{"formula": "Mg1 O6 Pt2", "sg": "P-31m", "xc": "DFT (r2SCAN)", "interband imaginary permittivity ε″ at 3 eV": 3.3, "interband imaginary permittivity ε″ at 5 eV": 5.3}
{"formula": "Ca3MgCu", "sg": "P21/m", "xc": "DFT (r2SCAN)", "unscreened Drude plasma energy [eV]": 3.72, "lowest of the three principal unscreened plasma energies [eV]": 3.16, "ħω of the lowest plasmon [eV]": 9.36, "Q_LSP (−ε′/ε″) at 633 nm": 2.0, "total solar absorptance of an opaque surface [%]": 23, "fraction of daylight transmitted by a 10-nm-thick film [%]": 57}
{"formula": "Pu5Ru3", "sg": "I4/mcm", "xc": "DFT (r2SCAN)", "shortest Pu–Ru distance [Å]": 2.82}
{"formula": "Ni1 P1 Sb1", "sg": "P2_13", "xc": "DFT (r2SCAN)", "volume per atom [Å³ per atom]": 16.8}
{"formula": "Fe3 Mn1 Zr2", "sg": "R-3m", "xc": "DFT (r2SCAN)", "bulk modulus K [GPa]": 133}
{"formula": "Fe1 Ni6 Pd2", "sg": "C2/m", "xc": "DFT (r2SCAN)", "second-order elastic constant C46 [GPa]": 1.5}
{"formula": "Al1 Ge1 Tc1", "sg": "I4mm", "xc": "DFT (r2SCAN)", "electron effective mass in the ab plane [m_0]": 0.59, "effective electron mass in the c direction [m_0]": 0.35}
{"formula": "Sr2IrPtAl4", "sg": "Amm2", "xc": "DFT (r2SCAN)", "interband imaginary permittivity ε″ at 0.5 eV": 47, "interband imaginary permittivity ε″ at 0.75 eV": 38, "interband imaginary permittivity ε″ at 1 eV": 26, "interband imaginary permittivity ε″ at 1.25 eV": 21, "interband imaginary permittivity ε″ at 1.5 eV": 18, "interband imaginary permittivity ε″ at 2 eV": 8.1}